At the r2SCAN+rVV10 level, the reaction O-H* + InMe2(dmp) → O-InMe(dmp)* + CH4 (first ligand exchange; dmp = 3-dimethylaminopropyl) on OH-terminated α-cristobalite SiO2(101) with 4.9 OH nm⁻² as single silanols (simulation cell of area 1.63 nm²) shows a new In-O bond length in the product of 2.12 Å.